DFT results

compound, symmetry, method, remark, ΔHf [eV/atom]
rhombohedral CaNiSi2, "R-3m, no. 166", DFT (PBEsol), -, -0.63
cubic Ca3PbO5, "P-43m, no. 215", BEEF-vdW, -, -2.15
triclinic AgBi3S6, "P-1, no. 2", hybrid DFT (HSE06), -, -0.14
tetragonal BeZnGeTe4, "I-4, no. 82", DFT (PBEsol), -, -0.19
tetragonal SrZn2P2, "I4/mmm, no. 139", DFT (r2SCAN), -, -0.74
cubic CrAu3, "Pm-3m, no. 221", hybrid DFT (HSE06), -, -0.12
tetragonal Rb2KNbO4, "I-42m, no. 121", hybrid DFT (HSE06), -, -2.19
CaCu4In, F-43m, DFT (r2SCAN), -, -0.18
Re2As3P5, P1, PET-OMat-S (machine-learned potential), -, -0.13
HfNbCGa, P63mc, DFT (r2SCAN), -, -0.77
orthorhombic In3Ga2AlP6, "C222, no. 21", PET-OMAD-S (machine-learned potential), -, -0.31
trigonal Ca2MnI6, "P-31m, no. 162", DFT-LDA, doubtful: it includes the strain energy of another functional's geometry, -1.46